First-principles data

Q: What does r2SCAN+rVV10 give for the reaction Hf(NMe2)4 → C8H23HfN4* + H* (by C-H scission; Hf(NMe2)4 = tetrakis(dimethylamido)hafnium) on bare molybdenum(110) (1.12 nm² supercell)?
A: The transition-state Bader charge of the reacting Mo atom is 0.18 e, the transition-state Bader charge of the reacting C atom is 0.17 e and the transition-state Bader charge of the reacting H atom is -0.18 e.